First-principles data

Crystal  Symmetry  System  Method  Remark  Result  experimental value
(110) quaternary Heusler CrFeCoGe surface  -  4.0 Å thick layer  r²SCAN  doubtful  WF 4.4 eV  -
15R-ZnS  R3m  (11-20) surface, 7.6 Å film  LDA  -  IP 6.2 eV  ZnS (phase not stated): ionisation energy 7.5 eV